Simulation summary

compound & symmetry & case & theory & result \\
\hline
hexagonal Ag3Sn & P-6m2 & pressurized to 2.5 GPa & WC & density of states within about 0.2 eV of the Fermi energy 0.265 states/eV per atom; average band velocity magnitude at EF 12.37 10⁵ m/s \\
Zr3TiO8 & P4/mmm & - & SevenNet-l3i5 (machine-learned potential) & formation energy from the elements -3.12 eV per atom \\
Ca2ZrSnO6 & Pmm2 & - & LDA & computed smallest valence-to-conduction band gap at the same k-point 2.974 eV \\
ZnGeCl6 & - & 2D sheet, at the lattice parameters of ZnGeBr6 & PBE & conduction band minimum below the vacuum level 5.59 eV \\